Calculated properties

At the ωB97M-V//ωB97X-D3(BJ) level, gaseous Rh(CO)2 (name: dicarbonylrhodium) (remark: not checked against measurements; spin-contaminated) shows a vertical ionization energy of 8.00 eV.
According to CCSD(T)//ωB97X-D3(BJ), gaseous IrOBr3 (name: tribromooxoiridium) (remark: not checked against measurements) has a vertical ionization energy of 9.56 eV, an adiabatic ionization energy of 9.54 eV and a vertical electron affinity of 2.86 eV.
According to B2GP-PLYP-D3(BJ)//ωB97X-D3(BJ), gaseous GeH2(iPr) (name: dihydrido(isopropyl)germanium) (remark: not checked against measurements) has a vertical ionization energy of 7.87 eV, an adiabatic ionization energy of 7.05 eV, a vertical electron affinity of 0.81 eV, an adiabatic electron affinity of 1.43 eV and an anion vertical detachment energy of 1.94 eV.
According to ωB97M-V//ωB97X-D3(BJ), gaseous BCl2(dmp) (name: dichloro(3-dimethylaminopropyl)borane) (remark: not checked against measurements) has a vertical ionization energy of 9.69 eV and an adiabatic ionization energy of 8.79 eV.